{"compound": "Ca2HfZrN4", "space_group": "P2/m", "system": "holes", "method": "HSE06 + SOC", "thermopower at 600 K for a doping level of 1e+18 cm⁻³ [μV K⁻¹]": 551, "thermopower at 600 K for a doping level of 1e+19 cm⁻³ [μV K⁻¹]": 356, "thermopower at 600 K for a doping level of 1e+20 cm⁻³ [μV K⁻¹]": 181, "thermopower at 600 K for a doping level of 1e+21 cm⁻³ [μV K⁻¹]": 71}
{"compound": "ordered Mg0.25Hg0.75Se", "space_group": "P-43m", "system": "CB electrons", "method": "HSE06 + SOC", "thermopower at 600 K for a doping level of 1e+18 cm⁻³ [μV K⁻¹]": -255, "thermopower at 600 K for a doping level of 1e+19 cm⁻³ [μV K⁻¹]": -103}
{"compound": "BiGaSe3", "space_group": "Ama2", "system": "p-type carriers", "method": "HSE06 + SOC", "thermopower at 600 K for a doping level of 1e+18 cm⁻³ [μV K⁻¹]": 688, "thermopower at 600 K for a doping level of 1e+19 cm⁻³ [μV K⁻¹]": 491, "thermopower at 600 K for a doping level of 1e+20 cm⁻³ [μV K⁻¹]": 297, "thermopower at 600 K for a doping level of 1e+21 cm⁻³ [μV K⁻¹]": 118}
{"compound": "Si2BAs", "space_group": "I-42d", "system": "p-type carriers", "method": "r2SCAN + SOC", "remark": "The undoped crystal's own electrons and holes change the coefficient by 10 μV/K or more up to 10¹⁸ per cm³ at 300 K, up to 10¹⁹ at 600 K and up to 10²⁰ at 900 K, and the second set's often at heavier doping and lower temperature too. Those values hang on the gap, and on giving electrons and holes the same relaxation time. r2SCAN usually makes a gap too narrow. HSE06 gives these bands a gap of 0.58 eV", "thermopower at 600 K for a doping level of 1e+18 cm⁻³ [μV K⁻¹]": 10, "thermopower at 600 K for a doping level of 1e+19 cm⁻³ [μV K⁻¹]": 235, "thermopower at 600 K for a doping level of 1e+20 cm⁻³ [μV K⁻¹]": 208, "thermopower at 600 K for a doping level of 1e+21 cm⁻³ [μV K⁻¹]": 79}
{"compound": "SrTi(PO4)2", "space_group": "C2/c", "system": "CB electrons", "method": "HSE06 + SOC", "thermopower at 600 K for a doping level of 1e+18 cm⁻³ [μV K⁻¹]": -785, "thermopower at 600 K for a doping level of 1e+19 cm⁻³ [μV K⁻¹]": -587, "thermopower at 600 K for a doping level of 1e+20 cm⁻³ [μV K⁻¹]": -388, "thermopower at 600 K for a doping level of 1e+21 cm⁻³ [μV K⁻¹]": -185}
{"compound": "Ca2AuN", "space_group": "Cmcm", "system": "holes", "method": "HSE06 + SOC", "thermopower at 600 K for a doping level of 1e+18 cm⁻³ [μV K⁻¹]": 22, "thermopower at 600 K for a doping level of 1e+19 cm⁻³ [μV K⁻¹]": 25, "thermopower at 600 K for a doping level of 1e+20 cm⁻³ [μV K⁻¹]": 45, "thermopower at 600 K for a doping level of 1e+21 cm⁻³ [μV K⁻¹]": 23}
{"compound": "IrSiTe", "space_group": "P21/c", "system": "CB electrons", "method": "r2SCAN + SOC", "remark": "The undoped crystal's own electrons and holes change the coefficient by 10 μV/K or more up to 10¹⁸ per cm³ at 900 K, and the second set's often at heavier doping and lower temperature too. Those values hang on the gap, and on giving electrons and holes the same relaxation time. r2SCAN usually makes a gap too narrow. HSE06 gives these bands a gap of 1.51 eV", "thermopower at 600 K for a doping level of 1e+18 cm⁻³ [μV K⁻¹]": -726, "thermopower at 600 K for a doping level of 1e+19 cm⁻³ [μV K⁻¹]": -528, "thermopower at 600 K for a doping level of 1e+20 cm⁻³ [μV K⁻¹]": -334, "thermopower at 600 K for a doping level of 1e+21 cm⁻³ [μV K⁻¹]": -157}
{"compound": "orthorhombic Ca2Si", "system": "CB electrons", "method": "r2SCAN + SOC", "remark": "The undoped crystal's own electrons and holes change the coefficient by 10 μV/K or more up to 10¹⁸ per cm³ at 600 K and up to 10¹⁹ at 900 K, and the second set's often at heavier doping and lower temperature too. Those values hang on the gap, and on giving electrons and holes the same relaxation time. r2SCAN usually makes a gap too narrow. HSE06 gives these bands a gap of 0.71 eV", "thermopower at 600 K for a doping level of 1e+18 cm⁻³ [μV K⁻¹]": -461, "thermopower at 600 K for a doping level of 1e+19 cm⁻³ [μV K⁻¹]": -299, "thermopower at 600 K for a doping level of 1e+20 cm⁻³ [μV K⁻¹]": -156, "thermopower at 600 K for a doping level of 1e+21 cm⁻³ [μV K⁻¹]": -74}
{"compound": "ordered ZnTe0.5S0.5", "space_group": "Cm", "system": "p-type carriers", "method": "r2SCAN + SOC", "thermopower at 600 K for a doping level of 1e+18 cm⁻³ [μV K⁻¹]": 592, "thermopower at 600 K for a doping level of 1e+19 cm⁻³ [μV K⁻¹]": 396, "thermopower at 600 K for a doping level of 1e+20 cm⁻³ [μV K⁻¹]": 211, "thermopower at 600 K for a doping level of 1e+21 cm⁻³ [μV K⁻¹]": 50}
{"compound": "MoTe2", "space_group": "P-6m2", "system": "CB electrons", "method": "r2SCAN + SOC", "remark": "The undoped crystal's own electrons and holes change the coefficient by 10 μV/K or more up to 10¹⁹ per cm³ at 900 K, and the second set's often at heavier doping and lower temperature too. Those values hang on the gap, and on giving electrons and holes the same relaxation time. r2SCAN usually makes a gap too narrow. HSE06 gives these bands a gap of 1.17 eV", "thermopower at 600 K for a doping level of 1e+18 cm⁻³ [μV K⁻¹]": -721, "thermopower at 600 K for a doping level of 1e+19 cm⁻³ [μV K⁻¹]": -525, "thermopower at 600 K for a doping level of 1e+20 cm⁻³ [μV K⁻¹]": -328, "thermopower at 600 K for a doping level of 1e+21 cm⁻³ [μV K⁻¹]": -145}
{"compound": "Sr(N3)2", "space_group": "Fddd", "system": "p-type carriers", "method": "HSE06 + SOC", "remark": "The holes are so heavy that they may hop rather than move in bands, which the calculation assumes", "thermopower at 600 K for a doping level of 1e+18 cm⁻³ [μV K⁻¹]": 836, "thermopower at 600 K for a doping level of 1e+19 cm⁻³ [μV K⁻¹]": 638, "thermopower at 600 K for a doping level of 1e+20 cm⁻³ [μV K⁻¹]": 439, "thermopower at 600 K for a doping level of 1e+21 cm⁻³ [μV K⁻¹]": 241}
{"compound": "InPS4", "space_group": "I-4", "system": "p-type carriers", "method": "r2SCAN + SOC", "thermopower at 600 K for a doping level of 1e+18 cm⁻³ [μV K⁻¹]": 677, "thermopower at 600 K for a doping level of 1e+19 cm⁻³ [μV K⁻¹]": 479, "thermopower at 600 K for a doping level of 1e+20 cm⁻³ [μV K⁻¹]": 288, "thermopower at 600 K for a doping level of 1e+21 cm⁻³ [μV K⁻¹]": 135}
{"compound": "BaCaTe4", "space_group": "P4/nbm", "system": "holes", "method": "r2SCAN + SOC", "remark": "The undoped crystal's own electrons and holes change the coefficient by 10 μV/K or more up to 10¹⁹ per cm³ at 600 K and up to 10¹⁹ at 900 K, and the second set's often at heavier doping and lower temperature too. Those values, of which some even have their sign reversed, hang on the gap, and on giving electrons and holes the same relaxation time. r2SCAN usually makes a gap too narrow. HSE06 gives these bands a gap of 0.80 eV", "thermopower at 600 K for a doping level of 1e+18 cm⁻³ [μV K⁻¹]": 179, "thermopower at 600 K for a doping level of 1e+19 cm⁻³ [μV K⁻¹]": 294, "thermopower at 600 K for a doping level of 1e+20 cm⁻³ [μV K⁻¹]": 130}
{"compound": "CaNiO3", "space_group": "P63mc", "system": "p-type carriers", "method": "r2SCAN+U + SOC", "thermopower at 600 K for a doping level of 1e+18 cm⁻³ [μV K⁻¹]": 652, "thermopower at 600 K for a doping level of 1e+19 cm⁻³ [μV K⁻¹]": 454, "thermopower at 600 K for a doping level of 1e+20 cm⁻³ [μV K⁻¹]": 259, "thermopower at 600 K for a doping level of 1e+21 cm⁻³ [μV K⁻¹]": 88}
{"compound": "SrLaAgTe2S", "space_group": "Cmcm", "system": "CB electrons", "method": "r2SCAN + SOC", "thermopower at 600 K for a doping level of 1e+18 cm⁻³ [μV K⁻¹]": -533, "thermopower at 600 K for a doping level of 1e+19 cm⁻³ [μV K⁻¹]": -337, "thermopower at 600 K for a doping level of 1e+20 cm⁻³ [μV K⁻¹]": -157, "thermopower at 600 K for a doping level of 1e+21 cm⁻³ [μV K⁻¹]": -52}
{"compound": "InAlO3", "space_group": "Pnma", "system": "CB electrons", "method": "r2SCAN + SOC", "thermopower at 600 K for a doping level of 1e+18 cm⁻³ [μV K⁻¹]": -430, "thermopower at 600 K for a doping level of 1e+19 cm⁻³ [μV K⁻¹]": -238, "thermopower at 600 K for a doping level of 1e+20 cm⁻³ [μV K⁻¹]": -85}
{"compound": "SbN2F5", "space_group": "Immm", "system": "p-type carriers", "method": "r2SCAN + SOC", "remark": "The holes are so heavy that they may hop rather than move in bands, which the calculation assumes", "thermopower at 600 K for a doping level of 1e+18 cm⁻³ [μV K⁻¹]": 862, "thermopower at 600 K for a doping level of 1e+19 cm⁻³ [μV K⁻¹]": 663, "thermopower at 600 K for a doping level of 1e+20 cm⁻³ [μV K⁻¹]": 465, "thermopower at 600 K for a doping level of 1e+21 cm⁻³ [μV K⁻¹]": 265}
{"compound": "Ag2MgSiS4", "space_group": "I-42m", "system": "holes", "method": "r2SCAN + SOC", "thermopower at 600 K for a doping level of 1e+18 cm⁻³ [μV K⁻¹]": 725, "thermopower at 600 K for a doping level of 1e+19 cm⁻³ [μV K⁻¹]": 527, "thermopower at 600 K for a doping level of 1e+20 cm⁻³ [μV K⁻¹]": 332, "thermopower at 600 K for a doping level of 1e+21 cm⁻³ [μV K⁻¹]": 158}
{"compound": "monoclinic SrAl2Si2O8", "space_group": "C2/c", "system": "p-type carriers", "method": "r2SCAN + SOC", "remark": "The holes are so heavy that they may hop rather than move in bands, which the calculation assumes", "thermopower at 600 K for a doping level of 1e+18 cm⁻³ [μV K⁻¹]": 782, "thermopower at 600 K for a doping level of 1e+19 cm⁻³ [μV K⁻¹]": 583, "thermopower at 600 K for a doping level of 1e+20 cm⁻³ [μV K⁻¹]": 384, "thermopower at 600 K for a doping level of 1e+21 cm⁻³ [μV K⁻¹]": 184}
{"compound": "Hf2ZrNi4Bi2Sb2", "space_group": "I-42m", "system": "p-type carriers", "method": "r2SCAN + SOC", "remark": "The undoped crystal's own electrons and holes change the coefficient by 10 μV/K or more up to 10¹⁸ per cm³ at 600 K and up to 10¹⁹ at 900 K, and the second set's often at heavier doping and lower temperature too. Those values, of which some even have their sign reversed, hang on the gap, and on giving electrons and holes the same relaxation time. HSE06 gives these bands a gap of 0.61 eV", "thermopower at 600 K for a doping level of 1e+18 cm⁻³ [μV K⁻¹]": 436, "thermopower at 600 K for a doping level of 1e+19 cm⁻³ [μV K⁻¹]": 412, "thermopower at 600 K for a doping level of 1e+20 cm⁻³ [μV K⁻¹]": 222, "thermopower at 600 K for a doping level of 1e+21 cm⁻³ [μV K⁻¹]": 90}
{"compound": "Al5Sb3Te3", "space_group": "Pmm2", "system": "CB electrons", "method": "HSE06 + SOC", "thermopower at 600 K for a doping level of 1e+18 cm⁻³ [μV K⁻¹]": -605, "thermopower at 600 K for a doping level of 1e+19 cm⁻³ [μV K⁻¹]": -410, "thermopower at 600 K for a doping level of 1e+20 cm⁻³ [μV K⁻¹]": -232, "thermopower at 600 K for a doping level of 1e+21 cm⁻³ [μV K⁻¹]": -94}
{"compound": "Ba3YB9O18", "space_group": "P63/m", "system": "holes", "method": "r2SCAN + SOC", "remark": "The holes are so heavy that they may hop rather than move in bands, which the calculation assumes", "thermopower at 600 K for a doping level of 1e+18 cm⁻³ [μV K⁻¹]": 759, "thermopower at 600 K for a doping level of 1e+19 cm⁻³ [μV K⁻¹]": 560, "thermopower at 600 K for a doping level of 1e+20 cm⁻³ [μV K⁻¹]": 362, "thermopower at 600 K for a doping level of 1e+21 cm⁻³ [μV K⁻¹]": 160}
{"compound": "ScB2C2", "space_group": "Pbam", "system": "CB electrons", "method": "r2SCAN + SOC", "remark": "The undoped crystal's own electrons and holes change the coefficient by 10 μV/K or more up to 10²¹ per cm³ at 300 K, up to 10²¹ at 600 K and up to 10²¹ at 900 K, and the second set's often at heavier doping and lower temperature too. Those values hang on the overlap, and on giving electrons and holes the same relaxation time. r2SCAN can close a real gap", "thermopower at 600 K for a doping level of 1e+18 cm⁻³ [μV K⁻¹]": -5, "thermopower at 600 K for a doping level of 1e+19 cm⁻³ [μV K⁻¹]": -5, "thermopower at 600 K for a doping level of 1e+20 cm⁻³ [μV K⁻¹]": -5, "thermopower at 600 K for a doping level of 1e+21 cm⁻³ [μV K⁻¹]": -4}
{"compound": "KAsOF4", "space_group": "P21/c", "system": "electrons", "method": "r2SCAN + SOC", "thermopower at 600 K for a doping level of 1e+18 cm⁻³ [μV K⁻¹]": -561, "thermopower at 600 K for a doping level of 1e+19 cm⁻³ [μV K⁻¹]": -364, "thermopower at 600 K for a doping level of 1e+20 cm⁻³ [μV K⁻¹]": -177, "thermopower at 600 K for a doping level of 1e+21 cm⁻³ [μV K⁻¹]": -47}
{"compound": "Cu3ScS3", "space_group": "R-3", "system": "p-type carriers", "method": "HSE06 + SOC", "thermopower at 600 K for a doping level of 1e+18 cm⁻³ [μV K⁻¹]": 661, "thermopower at 600 K for a doping level of 1e+19 cm⁻³ [μV K⁻¹]": 463, "thermopower at 600 K for a doping level of 1e+20 cm⁻³ [μV K⁻¹]": 275, "thermopower at 600 K for a doping level of 1e+21 cm⁻³ [μV K⁻¹]": 106}
{"compound": "SrYCuTe2Se", "space_group": "Cmcm", "system": "CB electrons", "method": "HSE06 + SOC", "thermopower at 600 K for a doping level of 1e+18 cm⁻³ [μV K⁻¹]": -493, "thermopower at 600 K for a doping level of 1e+19 cm⁻³ [μV K⁻¹]": -298, "thermopower at 600 K for a doping level of 1e+20 cm⁻³ [μV K⁻¹]": -124}
{"compound": "pucherite (BiVO4)", "system": "CB electrons", "method": "r2SCAN + SOC", "thermopower at 600 K for a doping level of 1e+18 cm⁻³ [μV K⁻¹]": -800, "thermopower at 600 K for a doping level of 1e+19 cm⁻³ [μV K⁻¹]": -602, "thermopower at 600 K for a doping level of 1e+20 cm⁻³ [μV K⁻¹]": -403, "thermopower at 600 K for a doping level of 1e+21 cm⁻³ [μV K⁻¹]": -204}
{"compound": "HgAl2Te4", "space_group": "I-4", "system": "p-type carriers", "method": "r2SCAN + SOC", "thermopower at 600 K for a doping level of 1e+18 cm⁻³ [μV K⁻¹]": 582, "thermopower at 600 K for a doping level of 1e+19 cm⁻³ [μV K⁻¹]": 389, "thermopower at 600 K for a doping level of 1e+20 cm⁻³ [μV K⁻¹]": 222, "thermopower at 600 K for a doping level of 1e+21 cm⁻³ [μV K⁻¹]": 93}
{"compound": "In2GaAs3", "space_group": "I-4m2", "system": "CB electrons", "method": "HSE06 + SOC", "thermopower at 600 K for a doping level of 1e+18 cm⁻³ [μV K⁻¹]": -188, "thermopower at 600 K for a doping level of 1e+19 cm⁻³ [μV K⁻¹]": -71}
{"compound": "NaLuS2", "space_group": "R-3m", "system": "holes", "method": "HSE06 + SOC", "thermopower at 600 K for a doping level of 1e+18 cm⁻³ [μV K⁻¹]": 629, "thermopower at 600 K for a doping level of 1e+19 cm⁻³ [μV K⁻¹]": 432, "thermopower at 600 K for a doping level of 1e+20 cm⁻³ [μV K⁻¹]": 250, "thermopower at 600 K for a doping level of 1e+21 cm⁻³ [μV K⁻¹]": 119}
{"compound": "TeO2", "space_group": "C2/c", "system": "CB electrons", "method": "HSE06 + SOC", "thermopower at 600 K for a doping level of 1e+18 cm⁻³ [μV K⁻¹]": -581, "thermopower at 600 K for a doping level of 1e+19 cm⁻³ [μV K⁻¹]": -384, "thermopower at 600 K for a doping level of 1e+20 cm⁻³ [μV K⁻¹]": -199, "thermopower at 600 K for a doping level of 1e+21 cm⁻³ [μV K⁻¹]": -79}
{"compound": "Mo3Al8", "space_group": "C2/m", "system": "holes", "method": "HSE06 + SOC", "thermopower at 600 K for a doping level of 1e+18 cm⁻³ [μV K⁻¹]": -152, "thermopower at 600 K for a doping level of 1e+19 cm⁻³ [μV K⁻¹]": -48, "thermopower at 600 K for a doping level of 1e+20 cm⁻³ [μV K⁻¹]": 241, "thermopower at 600 K for a doping level of 1e+21 cm⁻³ [μV K⁻¹]": 116}